DFT results

Task: estimate the DFT (PBEsol) result for CrTiC2 in R-3m, #166.
Answer: density of states within about 0.4 eV of the Fermi level 0.557 states/eV per atom

Q: What does SevenNet-0 (machine-learned potential) give for Ga4AgCuLi2S8 in Amm2, #38?
A: The shear modulus (Hill average) is 22.94 GPa, the Young's modulus (Hill average) is 59.84 GPa, the highest zone-centre vibration of the computed cell is 365.8 cm⁻¹ and the energy of mixing from LiCuGa2S4 and LiAgGa2S4 in the I-42m structure is 5.357 meV/atom.